Simulation summary

RPBE predicts that Si substituting for Co at the coincidence interface of Si-terminated CoSi2(111) with β-Si3N4(0001) (0.49 nm² per antisite atom, 4:1 surface unit cells, rotation angle 0°, misfit strains of -1.2% and -1.2% taken up by Si₃N₄) (remark: not checked against measurements; an idealized interface, with no sites tried inside the Si3N4) has an E_seg,min (from a substitutional site in bulk CoSi₂, negative if bound) of -0.80 eV.

r2SCAN on r2SCAN+rVV10 geometries gives the reaction Si-O + HCl → Si-Cl + H-O of one molecule with one Si-O bond in P2O5-SiO2 glass with an atomic ratio Si:P of 8:1 (model composition Si₃₂P₄O₇₄) (attack on Si bonded to 4 O, cleaving one typical 1.63 Å bond to O that bridges 2 Si at 156°) (remark: not checked against measurements; the glass is a bond-switching model) an energy of the unreacted molecule adjacent to the bond vs. the isolated molecule and guest-free glass of -0.20 eV.

PBEsol on r2SCAN+rVV10 geometries gives a free-standing (110) slab of polar orthorhombic (Pca21) HfO₂ with 8 cation layers (polar axis ∥ c, double-sided H₂O adsorption at 5 per 36 Å² per face) (remark: the same calculation in r2SCAN+rVV10 missed its lab check) a surface energy σ (mean of both faces, relative to the crystal and free H2O at 0 K) of -1.01 J m-2 and a ΔE per adsorbed H₂O with respect to the clean film (negative when adsorption is favored) of -1.225 eV.

LAK on r2SCAN geometries predicts that Cd-substituted GaAs (F-43m, Ga-site dopant fraction 6.25%, dopant concentration 1.4×10²¹ cm⁻³) (neutral dopants in a periodic supercell, undoped r2SCAN lattice parameters, without SOC) (remark: not checked against measurements) has a folding-corrected band slope dE/dk at the Fermi surface relative to the undoped band's of 0.95, a retained spectral weight (unfolded band, Fermi surface) of 75 %, a Cd contribution to the band at the Fermi level of 6.4 % and a replaced-atom character of the undoped band at the Fermi surface of 1.8 %.

r2SCAN+rVV10 predicts that polar orthorhombic (Pca21) ZrO2 with Ge on 6.25% of the cation sites ((111) film at -1% biaxial strain, one quasi-random Zr30Ge2O64 cell, uniform polarization reversal with the polar and spacer layers swapping roles) (remark: not checked against measurements) has a ΔEsw (switching barrier) of 13.9 meV per formula unit, an energy of the switched state relative to the initial state, with the dopant sites unchanged of 0.0 meV per formula unit, a spontaneous polarization Ps (half the switched charge along c) of 45.4 μC cm⁻² and an out-of-plane spontaneous polarization of 26.9 μC cm⁻².

PBEsol + Kubo-Greenwood predicts that carbon atoms inserted at random interstitial positions in hexagonal Ti [P6₃/mmc] (6.2 defects per 100 lattice sites, static lattice, directionally averaged) (remark: not checked against measurements) has a residual (zero-temperature) resistivity of 86.2 micro-ohm cm and a residual resistivity per unit defect concentration of 14 μΩ cm per % of sites.

r2SCAN-D4//ωB97X-D3(BJ) gives the gas-phase protolysis GeCl4 + HI → GeCl3I + HCl (remark: the same calculation in ωB97M-V missed its lab check on activation energies) an enthalpy barrier at 298 K with respect to the free reactants on the singlet potential energy surface of 115.4 kJ/mol.

ωB97M-V//r2SCAN+rVV10 gives CF adsorbed on H-terminated Si(100)-(2×1) with one H per dimer atom (coverage 0.85 per nm², reacted: its C on 2 Si, inserted into a surface bond, and in the surface 1 Si-Si bond opened) (remark: not checked against measurements) a reactive adsorption energy from the gas (negative if exothermic) of -3.19 eV.

r2SCAN+rVV10//rev-vdW-DF2 gives the reaction Ir(CH3CH(CH2)CH3)(CO)3* → Ir(CO)3* + CH3CH(CH2)CH3* on Al/Ir-terminated IrAl(110) (remark: the same calculation in rev-vdW-DF2 missed its lab check; a lower path, on which other bonds change too, may exist) an activation energy from the adsorbed reactant of 1.48 eV.

rev-vdW-DF2 predicts that a single Mn atom adsorbed on graphene (remark: the same calculation in r2SCAN+rVV10 missed its lab check on metal adatoms) has an adatom adsorption energy E_ads (gas-phase atom as zero, negative if bound) of -0.196 eV.

r2SCAN ΔSCF on r2SCAN+rVV10 geometries predicts that an O atom (in C6H17HfN2O; bonded to H and Hf; accepting an H bond from O) of the adsorbed product of the step O-Hf(NEtMe)3* + H2O → O-Hf(NEtMe)2(OH)* + HNEtMe (earlier: Hf(NEtMe)4 binds at O-H and loses NEtMe as HNEtMe) on hydroxylated α-Al₂O₃(0001) slab carrying 15.3 bridging OH groups per square nanometer of surface (surface concentration Γ = 0.73 nm⁻²) (remark: not checked against measurements; the product may have lower forms) has an O 1s binding energy shift relative to O bonded to 2 H in gas-phase H₂O of -4.76 eV, an O 1s CLS in the initial-state approximation, relative to O bonded to 2 H in an isolated H₂O molecule of -1.89 eV and a final-state contribution to the O 1s core-level shift relative to O bonded to 2 H in gas-phase H₂O of -2.87 eV.

scalar-relativistic LDA predicts that an isolated pair of neutral La and Lu atoms (lowest electronic state found, classical scattering by the repulsive part of the potential, by centre-of-mass energy) (remark: not checked against measurements) has an elastic momentum-transfer cross section Qm at 100 eV of 5.50 Å², an elastic momentum-transfer cross section Qm at 300 eV of 3.60 Å², an elastic momentum-transfer cross section Qm at 1000 eV of 2.08 Å² and an elastic momentum-transfer cross section Qm at 3000 eV of 1.18 Å².

HSE06 predicts that polar orthorhombic Hf₀.₅Zr₀.₅O₂ (space group 29) with a cation-site Te fraction of 12.5% (unstressed, one Hf₁₄Zr₁₄Te₄O₆₄ special quasi-random structure, single-domain, long axis labelled 1, positive 3 along the polarization relative to the fluorite parent phase) (remark: not checked against measurements; functionals disagree widely) has a piezoelectric strain coefficient d33 of 0.4 pm/V and a thin-film piezoelectric coefficient d33,f along c, substrate-clamped of -1.16 pm/V.

r2SCAN+rVV10 predicts that a Si atom (in F2Si; bonded to 2 F, and to O and Si of the surface) of reacted SiF2 (inserted into a surface Si-O bond) on a-SiO₂ (4.1 OH/nm²) (surface concentration Γ = 0.69 nm⁻²) (remark: one small patch, and a learned potential made the glass; the surface is metastable, as it has a lower form; other products may be lower) has a bond distance R(Si–F) of 1.58 Å, a d(Si–O_surf) of 1.63 Å, a distance from Si to the surface Si atom it is bonded to of 2.32 Å and a height along the surface normal, measured from the adsorbate-free slab's topmost heavy atom of 0.2 Å.

PBE0-D3(BJ)/SMD//B3LYP-D4 gives the aqueous cleavage of the Si-Ge bond of Si(OSiH3)3-GeH3 (a cluster model of SiGe under its native oxide) by F⁻ (3 additional explicit water molecules, 1 M etchant, associative mechanism) (remark: this method missed its lab check; in ωB97M-V/SMD it lies below a neighboring minimum, so is no barrier from that side) a first transition-state free energy referenced to the reactants at infinite separation (silicon–fluorine bond formation, 25 °C) of 49.1 kJ/mol.

r2SCAN with semicore states gives a Zn atom (bonded to 4 O at 1.94 to 2.05 Å) in amorphous phase of In-Ga-Zn-O with 2:3:1 cation stoichiometry (pristine, quenched model 1) (remark: such values missed their lab check; a learned potential made the glass) a C_Q (e²qQ/h) of ⁶⁷Zn of 31.8 MHz.